Crystal & System & Theory & Remark & Average length of the bonds undergoing the stretching vibration [Å] \\
\hline
clean 2×1-reconstructed Si(001) surface & band of the antisymmetric Si-H stretch of SiH2 bonded to two Ge (one mode per cell) at the reacting site after the step SiH2(g) → SiH2* (at neighbouring atoms of two dimers in one row (bare Ge and bare Ge)), in-plane cell area of 2.4 nm² & rev-vdW-DF2 & the product may have lower forms & 1.503 \\